First-principles data

Q: What does PBEsol give for Ba4Sb3 in I-43d (same cell size and shape as Ba4Bi3)?
A: The average nearest-neighbor distance is 3.515 Å and the mean distance d_avg of the 8 nearest atoms from the Sb site is 3.648 Å.

Q: What does rev-vdW-DF2 give for Sn2S3O12 in R-3 (-3% biaxial strain in the (0001) plane, other dimensions held)?
A: The average nearest-neighbor distance is 1.571 Å, the shortest bond length from S to its first coordination sphere is 1.454 Å and the maximum first-shell S–neighbour separation r_max is 1.528 Å.